First-principles data

Crystal & Symmetry & Functional & Remark & Direct absorption edge (α = 1 μm⁻¹) [eV] & Calculated absorption onset relative to the band gap [eV] & Direct absorption edge (α = 10 μm⁻¹) [eV] & α_dir(589 nm) [per μm] & Ideal PCE at 0.5 μm absorber thickness (direct transitions only) [%] \\
\hline
K4Br3Cl & Cmmm, No. 65 & r2SCAN+rVV10 shifted to the HSE06 gap & - & 5.80 & 0.04 & 6.62 & 0.00 & 0.0 \\
MgInRhO4 & P4122 & r2SCAN shifted to the HSE06 gap & - & 3.33 & 0.70 & 3.71 & 0.00 & 2.1 \\
C26H37ClO6SSi & P1 & r2SCAN+rVV10 shifted to the HSE06 gap & - & 3.76 & 0.04 & 5.10 & 0.00 & 0.2 \\
AsOF & P21/c, No. 14 & r2SCAN+rVV10 shifted to the HSE06 gap & - & 5.42 & 0.02 & 5.91 & 0.00 & 0.0 \\
CdF2·2H2O & C2/m, No. 12 & r2SCAN+rVV10 shifted to the HSE06 gap & - & 6.15 & 0.25 & 7.75 & 0.00 & 0.0 \\
C6H16GeI2P2 & P-1, No. 2 & r2SCAN+rVV10 shifted to the HSE06 gap & - & 3.77 & 0.21 & 3.88 & 0.00 & 0.5 \\
NiAl2O4 & Imma, No. 74 & r2SCAN+U shifted to the HSE06 gap & - & 4.71 & 0.68 & 5.23 & 0.00 & 0.0 \\
LaBiO2Cl2 & P4mm, No. 99 & r2SCAN shifted to the HSE06 gap with spin–orbit coupling & - & 3.50 & 0.36 & 4.09 & 0.00 & 1.1 \\
NaGe2O2(AsO4) & C2/c, No. 15 & r2SCAN shifted to the HSE06 gap & - & 4.72 & 0.10 & 4.95 & 0.00 & 0.0 \\
Li3GdI2Br4 & C2, No. 5 & r2SCAN+rVV10 shifted to the HSE06 gap & - & 4.48 & 0.46 & 5.70 & 0.00 & 0.0 \\
NaBiB2O5 & C2, No. 5 & r2SCAN shifted to the HSE06 gap & - & 5.48 & 0.04 & 5.78 & 0.00 & 0.0 \\
Na2CeYSe4 & P2/m & r2SCAN+rVV10 shifted to the HSE06 gap & - & 2.91 & 0.18 & 4.98 & 0.00 & 4.3 \\
C10H4F2 & P21/c, No. 14 & r2SCAN+rVV10 shifted to the HSE06 gap & - & 3.68 & 0.00 & 3.75 & 0.00 & 0.6 \\
Na3V5O14 & P31m, No. 157 & r2SCAN shifted to the HSE06 gap & - & 3.70 & 0.06 & 3.84 & 0.00 & 0.5 \\
LiV3O6(TeO3)2 & P-1 & r2SCAN shifted to the HSE06 gap & - & 3.17 & 0.06 & 3.28 & 0.00 & 3.0 \\
SnV4O12 & C2 & r2SCAN shifted to the HSE06 gap & - & 4.34 & 0.10 & 4.59 & 0.00 & 0.0 \\
Cm2O2(CN2) & P-3m1 & r2SCAN shifted to the HSE06 gap & - & 4.72 & 0.15 & 4.90 & 0.00 & 0.0 \\
AcVO4 & I41/amd, No. 141 & r2SCAN shifted to the HSE06 gap & - & 4.94 & 0.27 & 5.32 & 0.00 & 0.0 \\
Ag5GaBr8 & I-4m2, No. 119 & r2SCAN+rVV10 shifted to the HSE06 gap & - & 3.03 & 0.21 & 4.10 & 0.00 & 3.8 \\
Mn2Ge3O8 & C2/m, No. 12 & r2SCAN+U shifted to the HSE06 gap & - & 4.39 & 1.07 & 5.86 & 0.00 & 0.1 \\
Mg2SnSiN4 & I-42m & r2SCAN shifted to the HSE06 gap & - & 3.21 & 0.55 & 4.37 & 0.00 & 2.1 \\
Tl3NpF7 & Cm, No. 8 & r2SCAN shifted to the HSE06 gap & - & 4.09 & 0.01 & 6.70 & 0.00 & 0.0 \\
ZnGe(SO4)3 & R3c, No. 161 & r2SCAN shifted to the HSE06 gap & - & 5.59 & 0.65 & 7.15 & 0.00 & 0.0 \\
Ba2ThPoO6 & R-3, No. 148 & r2SCAN shifted to the HSE06 gap & - & 4.04 & 0.02 & 4.39 & 0.00 & 0.0 \\
NaBiWO4(SO4) & I-4, No. 82 & r2SCAN shifted to the HSE06 gap & - & 5.23 & 0.02 & 5.30 & 0.00 & 0.0 \\
CaHBr & Cmcm, No. 63 & r2SCAN+rVV10 shifted to the HSE06 gap & - & 5.40 & 0.00 & 5.98 & 0.00 & 0.0 \\
BaAsS3 & P21/c, No. 14 & r2SCAN+rVV10 shifted to the HSE06 gap & - & 3.35 & 0.09 & 3.40 & 0.00 & 1.9 \\
C10H18Al2N2O12 & C2, No. 5 & r2SCAN+rVV10 shifted to the HSE06 gap & - & 6.97 & 0.35 & 7.41 & 0.00 & 0.0 \\
K4SnSb2F14 & P-1 & r2SCAN shifted to the HSE06 gap & - & 5.89 & 0.15 & 6.19 & 0.00 & 0.0 \\
K2Co(H2P2O7)2·2H2O & P-1, No. 2 & r2SCAN+U shifted to the HSE06 gap & - & 6.35 & 1.21 & 8.31 & 0.00 & 0.0 \\
La2NI2F & Ibam, No. 72 & r2SCAN+rVV10 shifted to the HSE06 gap & - & 4.34 & 0.67 & 4.57 & 0.00 & 0.0 \\
ErCrTeO6 & P-31c, No. 163 & r2SCAN+U shifted to the HSE06 gap & 4f levels left out & 4.81 & 0.34 & 4.98 & 0.00 & 0.0 \\